AlInGa10Te10Se2, sheet by PBEsol+D3 => E_mix (reference: InGa5Te5Se and AlGa5Te5Se sheets of the same type) -0.083 meV per atom